DFT results

| Compound | Space group | Theory | Remark | Spin polarization P close to the Fermi level [%] | Maximum site-projected spin moment [μB] |
|---|---|---|---|---|---|
| Ca2TiRuO6 | P4/mmm | PBE | doubtful | 24.68 | 0.376 |